Crystal  Space group  Case  Theory  Remark  Substitution energy [eV]
WMoSe3Te  P3m1  Fe substituting for W, 1 in 4  PET-OMat-S (machine-learned potential)  doubtful: it includes the strain energy of another functional's geometry  1.11
ordered ScGa0.5Al0.5O3  R3  Ga-site Si (SiGa), on 1 of 4 sublattice sites  PET-OMat-S+D3(BJ) (machine-learned potential)  -  -1.25
LaMo6S8  R-3  Cl substituting for S (4-fold site), 1 in 16  PET-OMAD-S (machine-learned potential)  -  0.54
Li2AgSn  F-43m  Ag-site Au (AuAg), on 1 of 8 sublattice sites  LAK  doubtful: it includes the strain energy of another functional's geometry  -0.71
4H-carborundum  -  C-site B (BC) (site 2 of 2), on 1 of 16 sublattice sites  MACE-MPA-0 (machine-learned potential)  -  1.67
ordered In0.2Al0.8Sb  Cm  Al-site Cd (CdAl) (site 3 of 4), on 1 of 12 sublattice sites  PBEsol  doubtful  0.52
chalcopyrite CGSe  I-42d  Cu-site Mn (MnCu), -1.6% (001) epitaxial strain, dopant fraction 1/8  WC  doubtful: it includes the strain energy of another functional's geometry  0.82
ordered In0.5Ga0.5Se  -  In-site Pb (PbIn) in a sheet, on 1 of 8 sublattice sites  PBEsol+D3  doubtful: it includes the strain energy of another functional's geometry  1.33
Mg3SbBi  P3m1  Mg-site In (InMg) (next to 3 Bi and 3 Sb), -0.8% (0001) epitaxial strain, dopant fraction 1/18  PBEsol  -  0.94
MoZn7  Fm-3m  Zn-site Al (AlZn) (next to 12 Zn), on 1 of 28 sublattice sites  PET-OMat-S (machine-learned potential)  -  0.17
Sn2CGe  P3m1  Ge-site Sb (SbGe), on 1 of 9 sublattice sites  PET-OMat-S (machine-learned potential)  -  0.49
ordered InP0.25As0.5Sb0.25  P3m1  P-site Sn (SnP), on 1 of 4 sublattice sites  r2SCAN  -  1.23
Si8C5Ge3  P-4  N substituting for C (site 4 of 4), 1 in 10  TPSS  doubtful: it includes the strain energy of another functional's geometry  -0.09
NbWS4  P-6m2  Nb-site vanadium, on 1 of 4 sublattice sites  PBE+D3(BJ)  -  0.55
chalcopyrite CuInSe2  I-42d  Ga substituting for In, 1 in 8  PBEsol  -  -0.12
silver chromium diselenide  R3m  Ag-site Rb (RbAg), on 1 of 7 sublattice sites  SevenNet-0 (machine-learned potential)  -  -1.32